{"formula": "silver copper tin telluride (AgCuSnTe3)", "sg": "No. 11", "case": "(001) slab", "xc": "r²SCAN+rVV10", "surface energy σ [J m-2]": 0.29}
{"formula": "magnesium cadmium sulfide (MgCdS2)", "sg": "No. 115", "case": "(100) slab", "xc": "r2SCAN", "surface energy σ [J m-2]": 0.57}
{"formula": "CsHg3Cd3GeAs3Se12", "sg": "No. 146", "case": "(11-20) slab", "xc": "r²SCAN+rVV10", "remark": "may be polar", "surface energy σ [J m-2]": 0.52}
{"formula": "barium molybdenum oxide (Ba2MoO5)", "sg": "No. 19", "case": "(120) slab", "xc": "r2SCAN", "surface energy σ [J m-2]": 0.58}
{"formula": "ZrTe2Br5", "sg": "No. 12", "case": "(31-1) slab", "xc": "r²SCAN+rVV10", "surface energy σ [J m-2]": 0.18}
{"formula": "Li-Sr-Mg compound LiSr6Mg23", "sg": "No. 225", "case": "(311) slab", "xc": "r2SCAN", "surface energy σ [J m-2]": 0.67}
{"formula": "CdSbAs", "sg": "Pna21", "case": "(201) surface", "xc": "r2SCAN", "surface energy σ [J m-2]": 0.41}
{"formula": "Fe-Ni-Pd compound Fe8NiPd3", "sg": "No. 123", "case": "(103) slab", "xc": "r2SCAN", "surface energy σ [J m-2]": 2.11}
{"formula": "YAs", "sg": "P-6m2", "case": "(30-31) surface", "xc": "r2SCAN", "surface energy σ [J m-2]": 1.14}
{"formula": "cesium tin hydride (CsSnH3)", "sg": "No. 160", "case": "(12-32) slab", "xc": "r²SCAN+rVV10", "surface energy σ [J m-2]": 0.15}
{"formula": "Cs3KNa2Y2(O2)F10", "sg": "No. 15", "case": "(111) slab", "xc": "r²SCAN+rVV10", "surface energy σ [J m-2]": 0.50}
{"formula": "Ir2GeSiP2", "sg": "No. 6", "case": "(010) slab", "xc": "r2SCAN", "surface energy σ [J m-2]": 1.68}
{"formula": "cadmium zirconium tin sulfide (CdZrSnS4)", "sg": "No. 74", "case": "(100) slab", "xc": "r²SCAN+rVV10", "surface energy σ [J m-2]": 0.34}
{"formula": "cesium nickel oxide (Cs2NiO4)", "sg": "No. 62", "case": "(210) slab, ISPIN = 1", "xc": "r²SCAN+U", "remark": "may be polar", "surface energy σ [J m-2]": 0.35}
{"formula": "GaAlSiO4", "sg": "No. 33", "case": "(010) slab", "xc": "r2SCAN", "surface energy σ [J m-2]": 0.86}
{"formula": "CuGaGeSiP4", "sg": "No. 82", "case": "(103) slab", "xc": "r2SCAN", "surface energy σ [J m-2]": 1.01}
{"formula": "niobium technetium carbide (Nb2Tc2C3)", "sg": "No. 12", "case": "(001) slab", "xc": "PBEsol", "surface energy σ [J m-2]": 2.19}
{"formula": "strontium zinc bismuth hydride (SrZnBiH)", "sg": "No. 129", "case": "(103) slab", "xc": "r2SCAN", "surface energy σ [J m-2]": 0.54}
{"formula": "Y4ZrRuRhN", "sg": "C2", "case": "(311) surface", "xc": "r2SCAN", "surface energy σ [J m-2]": 1.39}
{"formula": "scandium vanadium cobalt boride (ScVCoB6)", "sg": "No. 55", "case": "(001) slab, ISPIN = 1", "xc": "r2SCAN", "surface energy σ [J m-2]": 3.32}
{"formula": "indium aluminum bismuth antimonide (InAl2BiSb2)", "sg": "No. 119", "case": "(112) slab", "xc": "r²SCAN+rVV10", "surface energy σ [J m-2]": 0.72}
{"formula": "LiMoOBr2F3", "sg": "No. 2", "case": "(100) slab", "xc": "r²SCAN+rVV10", "surface energy σ [J m-2]": 0.17}
{"formula": "LiFe2GaRh2O8", "sg": "No. 19", "case": "(010) slab", "xc": "r²SCAN+U", "remark": "may be polar", "surface energy σ [J m-2]": 1.63}
{"formula": "indium gallium nitride (In2GaN3)", "sg": "No. 36", "case": "(310) slab", "xc": "r²SCAN+rVV10", "surface energy σ [J m-2]": 1.76}
{"formula": "magnesium cobalt oxide (MgCo2O4)", "sg": "No. 62", "case": "(001) slab, ISPIN = 1", "xc": "r2SCAN", "surface energy σ [J m-2]": 1.90}
{"formula": "TlPb4LaSe6", "sg": "I41/amd", "case": "(101) surface", "xc": "r²SCAN+rVV10", "surface energy σ [J m-2]": 0.39}
{"formula": "CdIn5S8", "sg": "F-43m", "case": "(211) surface", "xc": "r²SCAN+rVV10", "surface energy σ [J m-2]": 0.45}
{"formula": "lithium copper telluride (Li4Cu2Te3)", "sg": "No. 164", "case": "(0001) slab", "xc": "r²SCAN+D4", "surface energy σ [J m-2]": 0.23}
{"formula": "Hf-Ta-Mo-Ga compound HfTa8MoGa2", "sg": "No. 66", "case": "(151) slab", "xc": "r2SCAN", "surface energy σ [J m-2]": 2.41}
{"formula": "barium magnesium silicide (Ba6Mg23Si)", "sg": "No. 225", "case": "(331) slab", "xc": "r2SCAN", "surface energy σ [J m-2]": 0.62}
{"formula": "tantalum platinum selenide (Ta2PtSe2)", "sg": "No. 139", "case": "(001) slab", "xc": "r²SCAN+rVV10", "surface energy σ [J m-2]": 0.26}
{"formula": "AgGaGe2P4", "sg": "I-42m", "case": "(103) surface", "xc": "r2SCAN", "surface energy σ [J m-2]": 0.76}